ruthenium (space group P63/mmc), Si-Cl complex (substitutional Si and off-center substitutional Cl on two Ru sites), supercell, N_sites = 96 | PBEsol on rescaled r²SCAN geometries (remark: the same calculation in r2SCAN missed its lab check on indium's pairs in Cu and Ag; may include binding to the vacancy beside Cl; the interaction reaches far, so further shells and periodic images may matter) | binding energy (of the most stable configuration found, positive if they attract): 0.328 eV
short-circuited W(110)/Pca2_1-Hf0.5Zr0.5O2(001)/W(110) heterostructure, 8 cation planes thick, ordered alloy, bcc W strained to fit the film, abrupt single-domain model, polarization counted from cubic fluorite, with 1/2 N added for each outermost cation at its top interface, at the bottom electrode | LDA on r²SCAN+rVV10 geometries (remark: the same calculation in r2SCAN+rVV10 missed its lab check; includes any change in the interface's bonding) | change in the electron barrier on polarization switching (pointing away from the electrode minus toward it): -0.45 eV
OH-terminated amorphous SiO2 (4.1 OH nm⁻²), band of the antisymmetric C-H stretch of CH3 bonded to C (2 modes per cell) at the reacting site after the step O-H* + O-Si(nPr)Cl2* → (O)2Si(nPr)Cl* + HCl (earlier: Si(nPr)Cl3 binds at O-H and loses Cl as HCl), cell area 1.5 nm² | DFT (PBEsol) (remark: one small patch, and a learned potential made the glass; the product may have lower forms) | mean length of the stretching bonds: 1.103 Å
vanadium on Mo's site in free-standing monolayer MoS2 (2H) under 2% biaxial compression | dielectric-dependent range-separated hybrid r²SCAN (remark: a charge is only barely stable; such values missed their lab check) | transition level above valence band (+1/0): 0.13 eV | transition level below conduction band (+1/0): 2.89 eV | transition level relative to the vacuum level (+1/0): -6.45 eV